Computed values

When TiN (space group I4/mmm) (biaxially strained by +3.6% in the (001) plane) is calculated with GGA-PBEsol, the density of states within about 0.4 eV of the Fermi energy is 0.459 states/eV per atom. We ran PET-OMAD-S (machine-learned potential) on MoO3 (space group Cmcm) and found that its incompressibility is 110 GPa. We ran GGA-PBEsol on CuAl6 (space group C2/m) and found that its closest atom–atom distance is 2.681 Å. When W substituting for Nb in Li2TaNbO6 (space group R-3) (1 in 4) is calculated with GGA-PBE (remark: doubtful), the net spin magnetisation per cell is 0.001 μB and the maximum site-projected spin moment is 0.000 μB. When MnNiAl2(110) (space group P4/mmm) (9.9-Å-thick slab) is calculated with SevenNet-l3i5 (machine-learned potential), the surface formation energy is 1.65 J/m2. We ran GGA-PBE on a neutral Li vacancy in a sheet of LiOH (24-atom cell, from the pure elements) and found that its defect formation enthalpy ΔHf is 5.02 eV. When a tin-on-arsenic substitution (site 2 of 5) in In4Ga2PAs5 (space group P3m1) (sublattice concentration 1/15) is calculated with GGA-PBEsol, the cell length a is 4.183 Å, the lattice parameter c is 20.77 Å, the average distance from the dopant site to its 4 nearest neighbors is 2.734 Å and the relative change in volume per atom is 1.246 %. When an antimony-on-silicon substitution (next to 4 Hf, 2 Si and 3 Ti) in HfTiSi2 (space group P2_1/m) (sublattice concentration 1/16) is calculated with GGA-PBEsol (remark: doubtful: it includes the strain energy of another functional's geometry), the substitution energy is 2.21 eV. When an oxygen-on-nitrogen substitution (next to 6 Y) in Y2Sc2AlN5 (space group R3m) (sublattice concentration 1/15) is calculated with DFT-LDA (remark: doubtful: it includes the strain energy of another functional's geometry), the substitution energy is -3.24 eV. We ran vdW-DF-cx on a free-standing 2D crystal of ZrMo2O8 (space group P-3m1) (N = 3 layers) and found that its ionization potential (IP) is 8.89 eV. We ran PBE+D3(BJ) on a free-standing 2D crystal of PbCdTe2 (space group R3m) (N = 3 layers) (remark: doubtful) and found that its electron affinity is 4.16 eV. When the (110) surface of RbBr (space group Pm-3m) (5.6 Å film) is calculated with RPBE, the electron affinity is 1.38 eV. When L11 PtCu(11-20) (space group R-3m) (4.1-Å-thick slab) is calculated with GGA-PBE, the E_vac − EF is 4.93 eV. We ran MACE-MPA-0+D3(BJ) (machine-learned potential) on WMoS3Te (space group Pmn2_1) and found that its lowest optical phonon frequency at Γ (imaginary shown as negative) is 17.57 1/cm. We ran GGA-PBE on Cu3Au-type PtCu3(111) (6.5-Å-thick slab) and found that its E_vac − EF is 5.11 eV. When Na2NiCl4 (space group Pbam) is calculated with PET-OMat-S (machine-learned potential), the elastic Debye temperature θD is 272.7 K. When a sheet of In2Sb2TeSe5 is calculated with r2SCAN meta-GGA (remark: doubtful), the ionization potential (IP) is 5.91 eV. When S substituting for N in Ti2CN (space group R-3m) (1 in 7) is calculated with r2SCAN meta-GGA, the cell length a is 3.061 Å, the lattice parameter c is 15.07 Å, the average distance from the dopant site to its 6 nearest neighbors is 2.332 Å and the relative change in volume per atom is 4.037 %. We ran PBE0@PBE on a free-standing 2D crystal of BiSbTe3 (space group R3m) (N = 3 layers) and found that its calculated Eg is 0.96 eV. We ran PBEsol+D3 on 1T-SnSe2 and found that its calculated lowest direct bandgap is 0.741 eV. As measured, it has a smallest direct gap of 1.62 eV (CdI2 type, single crystal, 300 K, forbidden direct transitions, optical absorption edge). When AgCuAl(100) (space group Imm2) (7.6-Å-thick slab) is calculated with DFT-LDA, the E_vac − EF is 4.44 eV. We ran GGA-PBE on CrFeO3 (space group R32) and found that its maximum site-projected spin moment is 3.843 μB. We ran GGA-PBEsol on MnHgSSe(11-20) (space group P3m1) (6.2-Å-thick slab) and found that its surface formation energy is 0.33 J/m2. When Mg3Zn2O5 (space group Immm) is calculated with DFT-LDA, the volume per atom is 9.3 Å3/atom. When a neutral Pd vacancy in Pd3Pb2S2 (space group R-3m) (28-atom cell, from the pure elements) is calculated with GGA-PBE (remark: doubtful: it includes the strain energy of another functional's geometry), the defect formation enthalpy ΔHf is 0.20 eV. We ran DFT-LDA on SnGeSSe (space group P2_1/m) and found that its hole conductivity effective mass (directional harmonic mean) is 0.262 m_0. We ran GGA-PBEsol on the (001) surface of Na2S (space group Pnma) (8.3 Å film) and found that its ionization potential (IP) is 3.79 eV. When the (110) surface of Co3Pd2 (space group I4/mmm) (3.7 Å film) is calculated with GGA-PBE, the E_vac − EF is 4.60 eV. When TiVO4(010) (space group Cmmm) (6.5-Å-thick slab) is calculated with RPBE, the density of states within about 0.2 eV of the Fermi energy is 0.171 states/eV per atom, the spin polarization near EF is 99.39 % and the maximum site-projected spin moment is 0.974 μB. We ran MACE-MPA-0 (machine-learned potential) on ZrSnGe2O8 (space group C222) and found that its ΔHf is -2.11 eV atom⁻¹. We ran PBE+U on ZrTiO4(100) (space group Pmn2_1) (5.8-Å-thick slab) (remark: doubtful: it includes the strain energy of another functional's geometry) and found that its surface formation energy is 0.40 J/m2. When CoNi2Si6(10-10) (space group P-3m1) (6.6-Å-thick slab) is calculated with GGA-PBE, the nearest-neighbor distance averaged over all atoms is 2.301 Å, the slab thickness between the outermost nuclei is 5.391 Å and the closest atom–atom distance is 2.247 Å.